First-principles data

Q: What does DFT (r2SCAN) give for TbGa3 (space group P63/mmc)?
A: The V_zz at the Ga nucleus is -0.70 ×10²¹ V/m², the gallium electric field gradient (EFG) asymmetry parameter is 0.85, the unsigned quadrupole coupling constant (QCC) of Ga is 2.90 MHz and the highest zero-field quadrupole resonance frequency of the Ga nuclei is 1.61 MHz.

Task: estimate the hybrid DFT (HSE06) result for K5Br4F (space group I4/mmm).
Answer: calculated band gap 5.36 eV